DFT-r2SCAN predicts that CaGa2P2 (R-3m) has a stiffness coefficient c11 of 153 GPa, a stiffness coefficient c12 of 31.8 GPa, a stiffness coefficient c13 of 34.9 GPa, a stiffness coefficient c33 of 132 GPa, a stiffness coefficient c44 of 50.7 GPa and a stiffness coefficient c14 of 17.4 GPa.